Simulation summary

Formula	Symmetry	Theory	Magnetocrystalline anisotropy K [MJ/m³]	Magnetocrystalline anisotropy (MCA) [meV per magnetic atom]
Cs4Fe2O5	C2/c	r²SCAN with spin–orbit coupling	0.036	0.028